1. Be5Se2Te3 (I-4m2, tetragonal): DFT-PBEsol elastic constant C13 45.13 GPa, elastic constant C33 108.0 GPa, elastic constant C44 55.14 GPa, Poisson's ratio (Hill average) 0.226, longitudinal speed of sound in a polycrystal 5.089 km/s, transverse speed of sound in a polycrystal 3.029 km/s
2. Sc2SeS (R3m, rhombohedral): DFT-PBEsol elastic constant C13 67.99 GPa, elastic constant C33 190.3 GPa, elastic constant C44 76.91 GPa, Poisson's ratio (Hill average) 0.240, longitudinal speed of sound in a polycrystal 6.375 km/s, transverse speed of sound in a polycrystal 3.726 km/s
3. GaAlSe3 (R32): DFT (r2SCAN) elastic constant C13 43.03 GPa, elastic constant C33 144.1 GPa, elastic constant C44 24.86 GPa, Poisson's ratio (Hill average) 0.316, longitudinal speed of sound in a polycrystal 4.843 km/s, transverse speed of sound in a polycrystal 2.510 km/s
4. In2PbF4 (I4/mmm, tetragonal): rVV10 elastic constant C13 18.50 GPa, elastic constant C33 32.17 GPa, elastic constant C44 17.21 GPa, Poisson's ratio (Hill average) 0.280